Computed values

Compound & Case & Method & Remark & Electronic energy of reaction [eV] & Reaction free energy at 200 °C with each gas at 1 bar [eV] & Reaction free energy at 300 °C with each gas at 1 bar [eV] & Reaction free energy at 400 °C with each gas at 1 bar [eV] \\
\hline
reaction Mo(acac)3(g) + 9/2 O2(g) → Mo(s) + 15 CO(g) + 21/2 H2(g) & acac: acetylacetonate & r2SCAN+rVV10//rev-vdW-DF2 & this method missed its lab check, putting depositions too far uphill & 6.56 & -10.04 & -12.89 & -15.76 \\